| compound | theory | energy at the step's foot relative to the terrace [eV] |
|---|---|---|
| In monomer at a close-packed step on Pt(100) | RPBE | -0.147 |
| isolated zinc adatom at a B step on Zn(0001) | RPBE | -0.320 |